Simulation summary

* AuPt₂PdMg₄ in R3̄m: r²SCAN quadrupole coupling size (Au) 13.6 MHz, highest NQR line (Au) 6.80 MHz
* HgAs₂Cl₆ in C2/c: r2SCAN+rVV10 field gradient Vzz (Hg) -45.4 ×10²¹ V/m², field gradient's asymmetry (Hg) 0.00, quadrupole coupling size (Hg) 425 MHz, highest NQR line (Hg) 212 MHz
* Au (001) on top of TiSi₂ (001) (C49 type): r2SCAN+rVV10 contact angle 0 degrees
* SnSr₆O₈ in Fm3̄m, O interstitial (Oᵢ), in the growth that favours it most: r2SCAN with HSE06 band edges formation energy with Fermi level at valence band top (charge +2) 0.83 eV, formation energy with Fermi level at valence band top (charge +1) 0.42 eV
* Ga₄AuCoSc₂ in Amm2, 197Au Mössbauer spectrum: r²SCAN quadrupole splitting (Au) 1.73 mm/s, field gradient Vzz (Au) 15.8 ×10²¹ V/m², field gradient's asymmetry (Au) 0.45
* Rb2Cu2PdBr6 in C2/m: r2SCAN+rVV10 shifted to the HSE06 gap direct absorption at 589 nm 21 per μm
* GaV in P2₁/m: r2SCAN + spin-orbit coupling magnetic anisotropy constant 0.049 MJ/m³, magnetic anisotropy energy 0.0088 meV per magnetic atom
* WRuRhPt in Pmmm: r²SCAN field gradient's asymmetry (Rh) 0.20, field gradient Vzz (Pt) 3.98 ×10²¹ V/m², field gradient's asymmetry (Pt) 0.46